- Zr4TaNbMo2N8 (space group Fmm2), +3% (001) biaxial strain, out-of-plane dimension fixed: DFT-PBEsol near-Fermi-level density of states (DOS, window half-width ≈ 0.4 eV) 0.365 states/eV per atom, elastic strain energy 41.56 meV atom⁻¹, direction-averaged in-plane stress σip (positive for tension) 19.34 GPa
- Ba2ZrTiO6 (space group P4mm): r2SCAN+rVV10 computed lowest direct bandgap 2.345 eV
- Mg6CuO7 (space group R-3m): DFT-PBEsol highest spin moment of any atom 0.624 μ_B
- PbSnO3 (space group P4mm): rev-vdW-DF2 lowest zone-center optical phonon frequency (negative if imaginary) -59.85 cm⁻¹
- Li4Ti2SiGeO10 (space group P-4m2), +3.6% isotropic strain within the (001) plane: DFT-PBEsol computed band-gap energy 3.26 eV
- GeBi2Sb2Te7 (space group P3m1): PBE0@PBE (remark: doubtful: the step to a band edge, which was taken from another method's bands, may not hold here) computed lowest direct bandgap 0.887 eV
- K2GeF6 (space group P-3m1), +1% [0001] uniaxial strain, lateral dimensions fixed: DFT-PBEsol lowest zone-center optical phonon frequency (negative if imaginary) 73.61 cm⁻¹, mean electronic dielectric constant ε∞ 2.093, long-wavelength refractive index n∞ averaged over polarisation directions 1.447, signed birefringence (nε − nω) -0.014 [experimental value: unstrained K2GeF6 (P-3m1): refractive index 1.381 (single crystal, at 589 nm, along c)]
- TaNbP2 (space group P3m1): PET-OMAD-S (machine-learned potential) (remark: without LO-TO splitting) ω_max(Γ) 427 cm⁻¹